Computed values

In2Pd4Ba3 (C2/m) | DFT (r2SCAN) (remark: metallic, and in good metals electrons carry most of the heat) | K/G: 2.83 | longitudinal elastic wave velocity (vl): 3.18 km/s | transverse sound velocity: 1.56 km/s | mean sound speed: 1.75 km/s | Debye temperature: 173 K | glass limit of κ_lat: 0.39 W/m·K
SmAsTe (Pnma) | r²SCAN+rVV10 shifted to the HSE06 gap | refractive index extrapolated to infinite wavelength: 4.16 | electronic contribution to the dielectric constant: 17.3 | n at 589 nm: 4.23 | long-wavelength Δn: 0.538 | 589 nm birefringence: 1.075 | direct-transition absorption onset at α = 1 × 10⁴ cm⁻¹: 0.55 eV
TaTi2BiO8 (C2/m) | hybrid DFT (HSE06) | calculated minimum vertical gap between the valence and conduction bands: 3.59 eV | calculated band gap including spin-orbit coupling: 3.29 eV | calculated minimum direct band gap with spin-orbit coupling: 3.42 eV
Zr2As (Pnma) | DFT (r2SCAN) | 4d orbital population per Zr atom (occupied states): 3.2 | occupied Zr 4d band centre relative to EF: -1.69 eV | 4s orbital population per As atom (occupied states): 1.5 | occupied As 4s band centre relative to EF: -11.63 eV | 4p orbital population per As atom (occupied states): 3.7 | occupied As 4p band centre relative to EF: -3.83 eV
Al7Mg2 (P-31m) | DFT (r2SCAN) | ωp: 9.61 eV | root-mean-square Fermi velocity: 12.6 ×10⁵ m/s | ρλ: 7.02 ×10⁻¹⁶ Ω m² | minimum plasma energy ħω_p: 9.55 eV | ωp,max: 9.64 eV | resistivity × MFP along the best axis: 6.88 ×10⁻¹⁶ Ω m²
GaZnBa3 (Cmcm) | r²SCAN+rVV10 | calculated band gap: 0.0 eV
C10H10N2O2S (Cc) | hybrid DFT (HSE06) | calculated minimum vertical gap between the valence and conduction bands: 4.31 eV | calculated band gap including spin-orbit coupling: 4.31 eV
ScBaNaSi2O7 (P2_1/m) | DFT (r2SCAN) | second-order elastic constant C11: 148 GPa | second-order elastic constant C12: 65.2 GPa | second-order elastic constant C13: 60.4 GPa | second-order elastic constant C22: 234 GPa | second-order elastic constant C23: 48.6 GPa | second-order elastic constant C33: 154 GPa
Y3As2Te (P-3m1) | r²SCAN+rVV10 | zz component of the As electric-field-gradient tensor in its principal axis system: 1.10 ×10²¹ V/m² | quadrupole asymmetry parameter for arsenic: 0.00 | absolute value of the nuclear quadrupole coupling constant of arsenic: 8.27 MHz | highest As NQR frequency: 4.13 MHz | zz component of the Te electric-field-gradient tensor in its principal axis system: 3.16 ×10²¹ V/m² | quadrupole asymmetry parameter for tellurium: 0.00
BiTa3O9 (P21/m) | r²SCAN + spin-orbit coupling | valence-band spin splitting: 0.00 meV | valence-band spin-splitting constant: 0.00 eV Å | conduction band spin-splitting energy: 0.00 meV | coefficient α of the linear-in-k spin splitting in the conduction band: 0.00 eV Å
Cs5HI4 (I4) | hybrid DFT (HSE06) | calculated minimum vertical gap between the valence and conduction bands: 4.24 eV | calculated band gap including spin-orbit coupling: 4.06 eV | calculated minimum direct band gap with spin-orbit coupling: 4.23 eV
SrCa4Mg (P4/mmm) | DFT (r2SCAN) (remark: metallic, and in good metals electrons carry most of the heat) | Wiedemann–Franz estimate of κe at T = 300 K: 48 W/m·K | K/G: 1.79 | longitudinal elastic wave velocity (vl): 4.21 km/s | transverse sound velocity: 2.38 km/s | mean sound speed: 2.65 km/s | Debye temperature: 228 K | glass limit of κ_lat: 0.42 W/m·K
AlPt2TiSr (I-4m2) | DFT (r2SCAN) | average Sr Bader charge: 1.39 e | average Ti Bader charge: 1.43 e | average Pt Bader charge: -2.29 e | average Al Bader charge: 1.76 e
Am3Mg2Sb3O14 (R-3m) | DFT (r2SCAN) | hole effective mass mh* in the (001) plane: 2.7 m_0 | hole effective mass along the c axis: 13 m_0
La2Li2Ge3 (Cmcm) | DFT (r2SCAN) (remark: metallic, and in good metals electrons carry most of the heat) | K/G: 1.36 | longitudinal elastic wave velocity (vl): 4.72 km/s | transverse sound velocity: 2.87 km/s | mean sound speed: 3.17 km/s | Debye temperature: 338 K | glass limit of κ_lat: 0.75 W/m·K
NiZnP4O12 (C2/c) | r²SCAN+U | mean Bader atomic volume of zinc: 8.7 Å3 | mean Bader atomic volume of nickel: 8.7 Å3 | mean Bader atomic volume of phosphorus: 2.8 Å3 | mean Bader atomic volume of oxygen: 15.1 Å3